Computed values

4H-SiC (P63mc) with B on 2.78% of the Si sites (1.3×10²¹ cm⁻³), periodic array of neutral dopants, site beside 4 C (hexagonal), at the undoped r2SCAN lattice, site symmetry 3m, no spin-orbit coupling | HSE06 on r2SCAN geometries (remark: this method missed its lab check; another form is close in energy, and other methods may prefer it) | calculated doping-induced band gap change between the host-like band edges: -0.122 eV